DFT results

Task: estimate the PET-OMat-S (machine-learned potential) result for the (110) Heusler TbPd2Sn surface (9.5 Å film).
Answer: surface energy per unit area 0.81 J m⁻²

Q: What does r2SCAN give for orthorhombic GdVO3 (remark: not the ground state)?
A: The net magnetic moment μ is 1.80 μ_B/atom.

Task: estimate the HSE06 result for Fe substituting for Be (next to 10 Be, 1 Ni and 3 Zn) in Be6NiZn (space group R-3m) (1 in 24).
Answer: DOS within ~0.4 eV of EF 0.185 states/eV per atom, spin polarisation of the electronic states near the Fermi level -1.88 %, total magnetization of the cell 2.393 μ_B and largest local magnetic moment (spin contribution) 2.499 μ_B

Q: What does r2SCAN give for the (100) Mo4Cr3 surface (space group I4/mmm) (6.0 Å film)?
A: The DOS within ~0.2 eV of EF is 1.167 states/eV per atom.

Task: estimate the HSE06 result for Cl substituting for I (5-fold site) in Cs3LaI6 (space group P42/m) (1 in 24).
Answer: calculated largest energy gap near the Fermi level 4.371 eV and calculated energy gap between occupied and unoccupied states 4.371 eV

Task: estimate the v2-sregTM result for the (0001) MgNi3 surface (space group P63/mmc) (8.2 Å film).
Answer: net magnetic moment μ 0.39 μ_B/atom

Task: estimate the PBEsol result for the (101) V5W4Cr surface (space group P4/mmm) (11.8 Å film).
Answer: DOS within ~0.2 eV of EF 0.917 states/eV per atom

Q: What does PBEsol give for a film, in (101) orientation, of NiAu2Zn3 (about 9 Å thick (on the ordered crystal's own axes), with Pt for the outermost Au)?
A: The calculated Eg is 0.00 eV.

Q: What does r2SCAN give for MgLaCuP2 (space group P3m1)?
A: The electron effective mass m* is 0.53 m0.

Task: estimate the r2SCAN result for the (110) Sc3BC3 surface (space group P4/mmm) (11.7 Å film).
Answer: calculated Eg 0.00 eV

Q: What does r2SCAN give for Si substituting for Ge in TiRh4Zn2Ge (space group P4/mmm) (1 in 4)?
A: The substitution energy E_sub is -0.70 eV.

Task: estimate the PBEsol result for the (110) surface of AuSn (space group P4/mmm) (4.9 Å film) (remark: doubtful).
Answer: workfunction 4.40 eV